Simulation summary

We ran r2SCAN+SOC on orthorhombic Co<sub>2</sub>Si<sub>2</sub>TaTi in Amm2 (biaxially strained by -2.4% in the (010) plane) and found that its volume is 12.8 Å3/atom.